Simulation summary

Within LC-ωPBE-D3(BJ)/SMD//B3LYP-D4, the reaction in which aqueous acid, as H3O⁺, hydrolyzes the Sn–N bond of a Sn(OH)3-NHSn(OH)3 cluster mimicking an oxidized tin nitride surface (3 additional explicit water molecules, 1 M etchant, hydrolysis) (remark: this method missed its lab check; includes the metal's uptake of water; the metal may hold too few waters; forms with a further bridge, which can be much lower, were left out) is found to have a complexation free energy at 25 °C (reactant complex minus separated reactants) of -92.2 kJ mol⁻¹ and a Gibbs free energy of the product complex relative to the separated reactants at 25 °C of -93.1 kJ mol⁻¹.
the oxidative attack of H2O2 on the Ge–Sn bond of the GeH2(OH)–SnH3 cluster model of GeSn in water (one-step oxidation pathway at c_etchant = 1 M, model with 3 additional explicit H₂O) was studied in ωB97M-V/C-PCM//B3LYP-D4 (remark: this method missed its lab check), where its complexation free energy at 25 °C (reactant complex minus separated reactants) equals 28.2 kJ mol⁻¹ and its Gibbs free energy of the product complex relative to the separated reactants at 25 °C equals -341.8 kJ mol⁻¹.
Within ωB97M-V/C-PCM//B3LYP-D4, the aqueous cleavage of the B-N bond of B(OH)2-NHB(NH2)2 (a cluster model of boron nitride) by F⁻ (with 3 extra explicit water molecules and 1 M etchant, via an associative route) (remark: this method missed its lab check) is found to have a complexation free energy at 25 °C (reactant complex minus separated reactants) of 19.2 kJ mol⁻¹, a Gibbs energy of activation Δ‡G for TS1 measured from the isolated reactants (formation of the B-F bond, 25 °C) of 70.9 kJ mol⁻¹, a ΔG for forming the first intermediate, an adduct, from the separate reactants at 25 °C of 50.8 kJ mol⁻¹, a TS2 free energy referenced to the free reactants (H-transfer step, T = 25 °C) of 68.8 kJ mol⁻¹, a Gibbs free energy of the second intermediate (adduct) relative to the separated reactants at 25 °C of 63.2 kJ mol⁻¹ and a G_rel of the 3rd TS (H transfer, T = 25 °C, zero at separated reactants) of 75.9 kJ mol⁻¹.
Within ωB97M-V/SMD//B3LYP-D4, the H3PO4-induced splitting of the Si–N bond in a water-solvated silicon nitride cluster (Si(NH2)2(OH)-N(SiH3)2) (with 3 extra explicit water molecules and 1 M etchant, via an associative route) (remark: this method missed its lab check) is found to have a complexation free energy at 25 °C (reactant complex minus separated reactants) of -0.6 kJ mol⁻¹, a Gibbs energy of activation Δ‡G for TS1 measured from the isolated reactants (formation of the Si-O bond, 25 °C) of 2.2 kJ mol⁻¹, a ΔG for forming the first intermediate, an adduct, from the separate reactants at 25 °C of -22.1 kJ mol⁻¹, a TS2 free energy referenced to the free reactants (H-transfer step, T = 25 °C) of 9.9 kJ mol⁻¹, a Gibbs free energy of the second intermediate (adduct) relative to the separated reactants at 25 °C of -12.6 kJ mol⁻¹ and a TS3 free energy vs. free reactants (Si-N bond rupture, 25 °C) of -7.1 kJ mol⁻¹.
the aqueous cleavage of the Zr-N bond of ZrF3-NHZr(OH)3 (a cluster model of the oxidised surface of a nitride of Zr) by HCl (3 further explicit waters, etchant at 1 mol/L, its parts already together, a path on which the metal first binds the new group) was studied in ωB97M-V/SMD//B3LYP-D4 (remark: this method missed its lab check; includes the metal's uptake of water; the metal may hold too few waters; forms with a further bridge, which can be much lower, were left out), where its complexation free energy at 25 °C (reactant complex minus separated reactants) equals -178.0 kJ mol⁻¹, its Gibbs energy of activation Δ‡G for TS1 measured from the isolated reactants (formation of the Zr-Cl bond, 25 °C) equals -148.6 kJ mol⁻¹, its G(intermediate) − G(separated reactants) at 25 °C (bond intact, new non-aqua ligand on the metal) equals -204.6 kJ mol⁻¹, its G_rel(TS2) at 25 °C (Zr–N bond rupture, isolated reactants = 0) equals -141.4 kJ mol⁻¹ and its Gibbs free energy of the product complex relative to the separated reactants at 25 °C equals -239.8 kJ mol⁻¹.
Al–N bond cleavage in Al(OH)2(H2O)-NHAl(OH)2(H2O) (AlN cluster model) by acetic acid in aqueous solution (3 additional explicit water molecules, 1 M etchant, pathway in which the metal first binds the incoming group) was studied in LC-ωPBE-D3(BJ)/SMD//B3LYP-D4 (remark: this method missed its lab check; includes the metal's uptake of water; the metal may hold too few waters; forms with a further bridge, which can be much lower, were left out), where its complexation free energy at 25 °C (reactant complex minus separated reactants) equals -5.5 kJ mol⁻¹, its Gibbs energy of activation Δ‡G for TS1 measured from the isolated reactants (formation of the Al-O bond, 25 °C) equals 13.9 kJ mol⁻¹, its G(intermediate) − G(separated reactants) at 25 °C (bond intact, new non-aqua ligand on the metal) equals -17.8 kJ mol⁻¹, its G_rel of transition state 2 (H transfer and Al–N bond rupture, 25 °C, zero at the isolated reactants) equals 38.0 kJ mol⁻¹ and its Gibbs free energy of the product complex relative to the separated reactants at 25 °C equals -41.6 kJ mol⁻¹.
the aluminum silicate model compound Si(OH)3-OAl(OH)2(H2O) undergoing Si–O cleavage by HF2⁻ in aqueous medium (with 3 extra explicit water molecules and 1 M etchant, via an associative route) was studied in ωB97M-V/SMD//B3LYP-D4 (remark: this method missed its lab check; includes the metal's uptake of water; the metal may hold too few waters; forms with a further bridge, which can be much lower, were left out), where its complexation free energy at 25 °C (reactant complex minus separated reactants) equals -15.0 kJ mol⁻¹, its Gibbs free energy of the first transition state (Si-F bond formation and H transfer) relative to the separated reactants at 25 °C equals 36.9 kJ mol⁻¹, its ΔG for forming the first intermediate, an adduct, from the separate reactants at 25 °C equals 27.8 kJ mol⁻¹, its TS2 free energy vs. free reactants (3 H transfers, 25 °C) equals 37.7 kJ mol⁻¹, its Gibbs free energy of the second intermediate (adduct) relative to the separated reactants at 25 °C equals 4.6 kJ mol⁻¹ and its TS3 free energy vs. free reactants (Si-O bond rupture, 25 °C) equals 12.9 kJ mol⁻¹.
Within ωB97M-V/C-PCM//B3LYP-D4, the aqueous oxidation of the Si-H bond of SiH-H on an edge of a ten-atom cage cut from silicon and capped with H, as on a (100) face (a cluster model of silicon) by peracetic acid (explicit solvation by 3 extra waters, 1 molar etchant, oxidation in more than one elementary step) (remark: this method missed its lab check) is found to have a complexation free energy at 25 °C (reactant complex minus separated reactants) of 33.3 kJ mol⁻¹, a Gibbs energy of the addition intermediate at 25 °C measured from the isolated reactants of 103.5 kJ mol⁻¹, a ΔG(25 °C) for separated reactants → TS2 (Si–H and O–O cleavage with H–O formation and H transfer) of 149.0 kJ mol⁻¹ and a Gibbs free energy of the product complex relative to the separated reactants at 25 °C of -383.6 kJ mol⁻¹.
the wet-etch step in which aqueous F⁻ breaks the Si-O bond of SiH(OH)2-OSiH3 (a cluster representing HSQ) (with 3 extra explicit water molecules and 1 M etchant, via an associative route) was studied in ωB97M-V/C-PCM//B3LYP-D4 (remark: this method missed its lab check), where its complexation free energy at 25 °C (reactant complex minus separated reactants) equals 9.4 kJ mol⁻¹, its Gibbs energy of activation Δ‡G for TS1 measured from the isolated reactants (formation of the Si-F bond, 25 °C) equals 30.3 kJ mol⁻¹, its Gibbs energy of the addition intermediate at 25 °C measured from the isolated reactants equals 16.8 kJ mol⁻¹, its G_rel(TS2) at 25 °C (Si–O bond rupture, isolated reactants = 0) equals 48.0 kJ mol⁻¹ and its Gibbs free energy of the product complex relative to the separated reactants at 25 °C equals 29.0 kJ mol⁻¹.
Within ωB97M-V/C-PCM//B3LYP-D4, the aqueous cleavage of the Si-O bond of Si(OH)3-OSiH3 (a cluster model of SiO2) by HF2⁻ with NH4⁺ (3 further explicit waters, etchant at 1 mol/L, its parts already together, associative path) (remark: this method missed its lab check) is found to have a complexation free energy at 25 °C (reactant complex minus separated reactants) of 11.7 kJ mol⁻¹, a Gibbs energy of activation Δ‡G for TS1 measured from the isolated reactants (formation of the Si-F bond, 25 °C) of 52.1 kJ mol⁻¹, a ΔG for forming the first intermediate, an adduct, from the separate reactants at 25 °C of 36.1 kJ mol⁻¹, a Gibbs free energy of the second intermediate (adduct) relative to the separated reactants at 25 °C of 35.1 kJ mol⁻¹, a TS3 free energy vs. free reactants (Si-O bond rupture, 25 °C) of 43.0 kJ mol⁻¹ and a Gibbs free energy of the product complex relative to the separated reactants at 25 °C of 13.6 kJ mol⁻¹.
Within PBE0-D3(BJ)/SMD//B3LYP-D4, the NH3-assisted Ta-O hydrolysis step in aqueous etching of Ta2O5 (modeled by the TaO(OH)2-OTaO(OH)2 cluster) (3 additional explicit water molecules, 1 M etchant, hydrolysis) (remark: this method missed its lab check; includes the metal's uptake of water; the metal may hold too few waters; forms with a further bridge, which can be much lower, were left out) is found to have a complexation free energy at 25 °C (reactant complex minus separated reactants) of -77.2 kJ mol⁻¹ and a Gibbs free energy of the product complex relative to the separated reactants at 25 °C of -22.8 kJ mol⁻¹.
Within ωB97M-V/C-PCM//B3LYP-D4, the aqueous cleavage of the Si-Cl bond of Si(OSiH3)(OH)2-Cl (a cluster model of SiO2 with leftover Cl) by acid hydrolysis with H3O⁺ (with 3 extra explicit water molecules and 1 M etchant, via an associative route) (remark: this method missed its lab check; probably too high, as the hydronium must stay beside the bond) is found to have a complexation free energy at 25 °C (reactant complex minus separated reactants) of 34.3 kJ mol⁻¹, a Gibbs energy of activation Δ‡G for TS1 measured from the isolated reactants (formation of the Si-O bond, 25 °C) of 67.9 kJ mol⁻¹, a Gibbs energy of the addition intermediate at 25 °C measured from the isolated reactants of 71.3 kJ mol⁻¹, a G_rel of transition state 2 (H transfer and Si–Cl bond rupture, 25 °C, zero at the isolated reactants) of 69.8 kJ mol⁻¹ and a Gibbs free energy of the product complex relative to the separated reactants at 25 °C of 44.5 kJ mol⁻¹.
the aqueous cleavage of the In-P bond of InCl2(H2O)-PH2 (a cluster model of InP) by HBr (3 further explicit waters, etchant at 1 mol/L, its parts already together, a path on which the metal first binds the new group) was studied in ωB97M-V/SMD//B3LYP-D4 (remark: this method missed its lab check; includes the metal's uptake of water; the metal may hold too few waters), where its complexation free energy at 25 °C (reactant complex minus separated reactants) equals 15.4 kJ mol⁻¹, its Gibbs energy of activation Δ‡G for TS1 measured from the isolated reactants (formation of the In-Br bond, 25 °C) equals 25.3 kJ mol⁻¹, its Gibbs free energy of the first intermediate (bond intact, new non-water ligand on the metal) relative to the separated reactants at 25 °C equals -10.8 kJ mol⁻¹, its TS2 free energy referenced to the free reactants (H-transfer step, T = 25 °C) equals 35.9 kJ mol⁻¹, its Gibbs free energy of the second intermediate (bond intact, new non-water ligand on the metal) relative to the separated reactants at 25 °C equals -25.5 kJ mol⁻¹ and its TS3 free energy vs. free reactants (In-P bond rupture, 25 °C) equals -20.4 kJ mol⁻¹.
the aqueous cleavage of the Si-Si bond of Si(SiH3)2(OH)-SiH3 (a cluster model of silicon) by water (1 further explicit water, in pure water, direct path with no adduct) was studied in DLPNO-CCSD(T)/CBS//B3LYP-D4 plus ωB97M-V/SMD solvation (remark: this method missed its lab check), where its complexation free energy at 25 °C (reactant complex minus separated reactants) equals 14.4 kJ mol⁻¹, its Gibbs energy of the transition state relative to the separated reactants (Si-O forms, Si-Si breaks and H transfer, 25 °C) equals 145.7 kJ/mol and its Gibbs free energy of the product complex relative to the separated reactants at 25 °C equals -63.1 kJ mol⁻¹.
Within LC-ωPBE-D3(BJ)/SMD//B3LYP-D4, Si-O bond breaking by aqueous F⁻ etchant in the Si(OH)3-OGa(OH)2(H2O) cluster model of Ga silicate (with 3 extra explicit water molecules and 1 M etchant, via an associative route) (remark: this method missed its lab check; includes the metal's uptake of water; the metal may hold too few waters; forms with a further bridge, which can be much lower, were left out) is found to have a complexation free energy at 25 °C (reactant complex minus separated reactants) of -11.5 kJ mol⁻¹, a Gibbs energy of activation Δ‡G for TS1 measured from the isolated reactants (formation of the Si-F bond, 25 °C) of 60.4 kJ mol⁻¹, a Gibbs energy of the addition intermediate at 25 °C measured from the isolated reactants of 9.0 kJ mol⁻¹, a G_rel(TS2) at 25 °C (Si–O bond rupture, isolated reactants = 0) of 22.1 kJ mol⁻¹ and a Gibbs free energy of the product complex relative to the separated reactants at 25 °C of -3.8 kJ mol⁻¹.
Si–O bond cleavage in Si(OSiH3)2(OH)-OSiH3 (SiO2 cluster model) by acetic acid in aqueous solution (with 3 extra explicit water molecules and 1 M etchant, via an associative route) was studied in r2SCAN-D4/SMD//B3LYP-D4 (remark: this method missed its lab check), where its complexation free energy at 25 °C (reactant complex minus separated reactants) equals 11.5 kJ mol⁻¹, its ΔG for forming the first intermediate, an adduct, from the separate reactants at 25 °C equals 69.8 kJ mol⁻¹, its Gibbs free energy of the second intermediate (adduct) relative to the separated reactants at 25 °C equals 69.9 kJ mol⁻¹, its TS3 free energy vs. free reactants (Si-O bond rupture, 25 °C) equals 78.2 kJ mol⁻¹ and its Gibbs free energy of the product complex relative to the separated reactants at 25 °C equals 52.1 kJ mol⁻¹.